Crystal, Symmetry, System, Method, Remark, Result
In3AlAs4, P-43m, "Sr_In center, ordered alloy, chemical potentials referenced to the elemental phases", rev-vdW-DF2 with HSE06 band edges, not checked against measurements, defect formation energy with EF halfway between the VBM and CBM 0.34 eV; lowest-formation-energy charge state at midgap 0.00 e
(101) face of α-cristobalite (SiO2) bearing 4.9 single silanols (≡Si–OH) per square nanometre, -, "reaction In-O-H* + TiCl4 → In-O-TiCl3* + HCl (next cycle's ligand exchange; following O-H* + InMe3 → O-InMe2* + CH4 and then O-InMe2* + H2O → O-InMe(OH)* + CH4 and then O-InMe(OH)* + H2O → O-In(OH)2* + CH4; the grafted In is bonded to one O and one OH of the surface), slab area 1.63 nm² per cell", HSE06-D3(BJ)//r2SCAN+rVV10, not checked against measurements; the starting surface has a lower form, binding energy of the reactant to the surface (negative if bound) -1.60 eV; reaction energy from separated reactants to separated products at the most favorable site found -0.68 eV
the reaction CH3CH2I* → C2H5* + I* on Rh(111) precovered with 9.9 F per nm², -, 1.01 nm² cell, r2SCAN+rVV10//rev-vdW-DF2, not checked against measurements; the slab's lower magnetic state isn't used, "surface reaction energy ΔE, each adsorbate in its own cell -0.66 eV"
gaseous IrO2I, -, name: iododioxoiridium, G0W0@ωB97X-D3(BJ)//ωB97X-D3(BJ), not checked against measurements, "vertical ionization energy from occupied level 13 (counted from the HOMO, degenerate levels as one) 29.4 eV; vertical ionization energy from occupied level 14 (counted from the HOMO, degenerate levels as one) 31.1 eV"
β-Si3N4(0001) surface terminated with 6.0 F and 6.0 NH per nm², -, "etch step (*N)2(*NH)SiF + Cl(g) → (*N)2SiClF + *NH• (Cl• breaking the Si-N back bond (to *NH), from the Si side), 1.50 nm^2 surface supercell", HSE06-D3(BJ)//r2SCAN+rVV10 with a ωB97M-V cluster correction, "not checked against measurements; the gas has taken charge in one state, which semilocal DFT tends to put too low; without the halogen atom's spin-orbit coupling", "adsorption energy E_ads prior to reaction, with negative values for exothermic adsorption 0.01 eV"
"a-HfO2 with 6.7 OH per nm², modified by swapping OH for Cl at 5.0 per nm²", -, "recoil ejection of Cl from the surface, 7.69 eV Cl recoil perpendicular to and away from the surface, site 2.01 Å below the outermost atom, 3 Cl–Hf surface bonds, cell area 1.19 nm², 0 K, one run", r2SCAN molecular dynamics, the fragment may still share charge with the slab where its flight was stopped; a learned potential made the glass, ΔE_pot at 75.82 fs 4.99 eV; ΔE_pot at 90.82 fs 5.23 eV; ΔE_pot at 105.82 fs 5.37 eV
the reactant complex of the gas-phase ligand exchange SiH2I2 + Al(CH3)2Cl → SiHClI2 + AlH(CH3)2, -, singlet, ωB97X-D3(BJ), -, Si–H separation for the bond that undergoes scission in the reaction 1.47 Å; Mayer bond order (MBO) of the Si–H bond cleaved during the reaction 0.94; Al–Cl separation for the bond that undergoes scission in the reaction 2.15 Å; Mayer bond order (MBO) of the Al–Cl bond cleaved during the reaction 1.00; Si–Cl separation for the bond created by the reaction 3.29 Å; MBO of the Si–Cl bond that forms in the reaction 0.08
Si vacancy with added 2 H near the interface of Si2N2O on Si(001), -, 3.5 Å from interface 1 on the Si side, r2SCAN meta-GGA, one site in one model; one charge is only metastable; an unsure charge correction; a broken-symmetry spin state; the same calculation in HSE06 missed its lab check, defect level (+2/+1) above EV of silicon -0.13 eV
anatase TiO2, I41/amd, "Al on Ti's site, net spin 1 μB at charge 0 and 0 μB at charge -1", HISS + one-dimensional multiphonon theory with HSE06 coupling, "the same atoms are lower as another defect; the carrier changes its orbital on the way; other routes probably dominate; such values missed their lab check badly, and real capture can be far faster", "direct multiphonon-emission cross section for conduction-band electron capture at room temperature, q = 0 6.9e-21 cm²"
scandium and hydrogen co-doped monoclinic ZrO2 (P21/c) with cation-site and anion-site dopant fractions of 3.12% and 1.56% respectively, -, "zero stress, one Zr31ScO63H special quasirandom structure (SQS)", HSE06 hybrid DFT, not checked against measurements, "pseudocubic lattice parameter, shortest axis 5.150 Å; second-longest pseudocubic lattice parameter 5.191 Å; longest pseudocubic axis 5.320 Å"
the reaction AlH3(N(CH3)3)* → AlH3* + N(CH3)3* on Mo(110) precovered with 2.9 (CH3)3CN per nm², -, 1.75 nm² cell, r2SCAN+rVV10//rev-vdW-DF2, "the same calculation in rev-vdW-DF2 missed its lab check on clean surfaces' barriers; only an estimate, as no saddle converged", apparent activation energy relative to the gas-phase reactant -1.67 eV
monoclinic ZrO2, P21/c, "(Ge_Zr–Hf_Zr) defect complex, charge -1, spin 1/2, about C1 symmetry, nucleus: Zr with 7 O at 2.04 to 2.28 Å, 3.65 Å from the atom with the most spin", HSE06 hybrid DFT, this charge is never the stable one; the isotropic part is numerically unsure by about 3 MHz; the isotropic part lacks core polarization, ⁹¹Zr isotropic hyperfine coupling constant -7.09 MHz
h-BN, P63/mmc, "(Mg_B–Mg_B) defect complex, at the measured lattice, charge -2, atom: N with 2 B at 1.41 to 1.54 Å and 2 Mg at 1.95 to 2.00 Å, part of the defect", PBEsol ΔSCF on r2SCAN geometries, such values missed their lab check, N 1s core-electron binding energy shift (ΔCEBE) relative to the pristine lattice -3.71 eV
Ti at the coincidence interface of Mo(110) with Ti(0001), -, "one solute atom per 1.05 nm², matched at 15:14 surface cells, rotated by 0.4°, Ti strained by 1.4% and -0.6%", RPBE, "not checked against measurements; an idealized interface, with no sites tried inside the Ti; the partner has distorted; a lower, rearranged form isn't counted", "E_seg at the most favorable segregation site, relative to a substitutional site in bulk Mo (negative if bound) 0.17 eV"
the aqueous oxidation of the Si-Ge bond of Si(OH)3-GeH3 (a cluster model of SiGe) by H2SO5, -, "3 further explicit waters, etchant at 1 mol/L, its parts already together, multistep oxidation", PBE0-D3(BJ)/SMD//B3LYP-D4, this method missed its lab check; ωB97M-V's barriers for Ge and SiGe are far above those from measured etch rates, Δ‡G at 25 °C (greatest increase from the reactants or any preceding local minimum) 69.2 kJ mol⁻¹; per-bond log10 TST rate (rate in s⁻¹) for 1 M preassociated etchant at T = 25 °C 0.7
amorphous In-Ga oxide (In:Ga = 2:1), -, "In atom (bonded to 5 O and 1 H; to 6 O without the defect; 2.19 Å from the defect) at an O vacancy holding two H (charge +2; as one H on metal and a hydroxyl; the missing O was bonded to 2 In and 2 Ga; nearest metals Ga at 1.9 Å, In at 2.2 Å, In at 2.3 Å, Ga at 3.3 Å and Ga at 3.5 Å)", r2SCAN meta-GGA, "not checked against measurements; a learned potential made the glass; without the cell's charged background, about 0.2 eV higher per unit of positive charge; with the core hole its sign may differ", In 1s BE shift (initial state only) vs. mean In BE of the defect-free film 0.19 eV; initial-state In 1s core-level binding energy shift relative to the same atom in the defect-free structure 0.59 eV
clean GaP(001)-2×4 with mixed dimers, -, "reaction H2O(g) → OH* + H* (dissociative adsorption; OH goes to the Ga atom and H to the P atom) at the two atoms of one dimer (bare Ga and bare P), 2.36 nm² cell", r2SCAN+rVV10, -, saddle-point distance R(O···Ga) of the bond formed in the reaction 1.95 Å; saddle-point distance R(H···P) of the bond formed in the reaction 1.60 Å; saddle-point distance R(O···H) of the bond broken in the reaction 1.43 Å; lower bound on the imaginary barrier frequency ω‡ 1017 cm-1
"thermal ALD of CuAl2 on Al/Cu-terminated θ-CuAl2(101) from Cu(hfac)(cod), then Al(C2H5)3", -, "doses: 10 Pa for 2 s then 100 Pa for 10 s, with 5 s purges, cod: 1,5-cyclooctadiene, hfac: hexafluoroacetylacetonate", a mean-field microkinetic model on RPBE//rev-vdW-DF2 (worse than guessing on published processes), "this model missed its lab check; the precursor already loosens a ligand as it lands; the model has no sink for the precursor's carbon, so any that stays limits growth; saturation is unsure, as dense layers rebuild the surface; no growth of CuAl2, with solid Al2O3 favoured; that may be false, as this functional puts deposition too far uphill; the co-reactant alone keeps depositing its own metal", net Al deposition per ALD cycle at 300 °C 0.14 atoms/nm²; net Cu deposition per ALD cycle at 300 °C 0.0061 atoms/nm²
homogeneous gas-phase protolytic reaction between Ni(CH2CHCH2)2 and CH3SH producing Ni(CH2CHCH2)(CH3S) and CH3CHCH2, -, -, PW6B95-D3(BJ)//ωB97X-D3(BJ), the same calculation in ωB97M-V missed its lab check on activation energies, singlet TS enthalpy relative to isolated reactants (T = 298 K) 31.5 kJ mol⁻¹
cubic diamond (C), -, "(Mg_C–H_i) defect complex, total magnetic moment 2 μB for q = +1 and 1 μB for q = 0", DD-r2SCAN, such values missed their lab check, "ΔE_rel at q = +1, initial geometry q = 0 0.17 eV; mean number of phonons emitted (Huang–Rhys factor) on relaxing in charge state +1 from the charge 0 geometry 2.9; effective phonon frequency ħΩ for charge state +1 in the +1/0 configuration coordinate diagram 60 meV; ΔE_rel at q = 0, initial geometry q = +1 0.20 eV; mean number of phonons emitted (Huang–Rhys factor) on relaxing in charge state 0 from the charge +1 geometry 2.7; effective phonon frequency ħΩ for charge state 0 in the +1/0 configuration coordinate diagram 73 meV"
[CH3][N]1[SiH]2[N]([CH3])[C]12[CH3] adsorbed on Ni(111), -, -, detailed balance with unit sticking on rev-vdW-DF2, "this method missed its lab check on binding energies; some starts fell apart, so it may be short-lived", log10 of the desorption rate constant in s⁻¹ at 200 °C -19.9; log10 of the desorption rate constant in s⁻¹ at 300 °C -13.4; log10 of the desorption rate constant in s⁻¹ at 400 °C -8.8
interstitial Fe in amorphous HfO2, -, EF = Eg/2 above the VBM, r2SCAN meta-GGA, not checked against measurements; a learned potential made the glass, energetically favored charge state 2 e
second transition state in the aqueous cleavage of the B-O bond of B(OH)2-OSi(OH)3 (a cluster model of borosilicate glass) by H3PO4, -, "no further explicit waters, etchant at 1 mol/L, associative path; at this point: B-O breaks", ωB97M-V/SMD//B3LYP-D4, -, B-O WBO (bond to leaving group) 0.38; IAO charge on the central B atom 0.92 e; leaving O atom charge (IAO) -0.78 e
SiH3Cl adsorbed on Co/Si-terminated CoSi(100) precovered with 3.2 Me-amd per nm², -, "1.56 nm² cell, Me-amd: N,N'-dimethylacetamidinate", r2SCAN+rVV10//rev-vdW-DF2, "the same calculation in rev-vdW-DF2 missed its lab check on clean surfaces; the surface itself rearranges; the layer rearranges into a higher form than its reference, and a lower one may exist; it may split as it lands; the layer has a lower arrangement that the search missed; the slab's lower magnetic state isn't used", adsorbate binding energy (negative = attractive) -0.73 eV